Simulation summary

| Compound | Space group | Theory | Reflectance trough wavelength [nm] | R_min at the reflectivity dip [%] |
|---|---|---|---|---|
| LiTaIr2 | #225 | r2SCAN | 480 | 35 |
| Y3Pt4In4 | Immm | r2SCAN | 570 | 48 |
| TaV2Fe3 | #123 | r2SCAN | 550 | 48 |
| Ca2PdSb2 | #12 | r2SCAN+rVV10 | 740 | 38 |
| AgBi | #194 | r2SCAN+rVV10 | 530 | 63 |
| BaPtIn | #198 | r2SCAN | 660 | 38 |
| Y2CoSn6 | #65 | r2SCAN | 430 | 50 |
| La2ScCu2 | #127 | r2SCAN | 460 | 45 |
| ZrRu5Al4 | P4/mmm | r2SCAN | 650 | 37 |
| SrZn2Ga2 | #139 | r2SCAN | 420 | 49 |
| Ca2Pd4Sn3Sb | #115 | r2SCAN | 410 | 31 |
| Ti4FeRh5 | #123 | r2SCAN | 630 | 48 |